DFT results

scandium germanide (ScGe) (Cmcm, orthorhombic), Sc(2p) photoemission peak, reference: scandium, in space group 194 / r²SCAN / XPS binding energy referenced to E_F: 398.53 eV / core-level shift (CLS): 0.23 eV / core-level shift excluding final-state screening: 0.11 eV / final-state relaxation component of ΔBE: 0.12 eV
S1 Sc3 Se3 (I4_132, cubic), S(2p) photoemission peak, reference: 2H-TaS2, in space group 194 / r²SCAN / XPS binding energy referenced to E_F: 162.88 eV / core-level shift (CLS): 2.07 eV / core-level shift excluding final-state screening: 1.80 eV / final-state relaxation component of ΔBE: 0.28 eV